Computed values

compound & system & theory & remark & ΔE$_r$ averaged over coverage from 0 to this value [eV] & average ΔE of reaction over the coverage range from 10.2 per nm² to the present coverage [eV] \\
\hline
clean p(2×2)-reconstructed Si(100) surface with asymmetric (buckled) dimers after uptake of 13.5 S atoms/nm² & reaction 1/2 S2(g) → S(surface), 1.18 nm² surface cell & HSE06//r2SCAN+rVV10 & r2SCAN+rVV10 missed its lab check on metals; a rebuilt layer, which a real surface needn't reach & -2.09 & -1.98 \\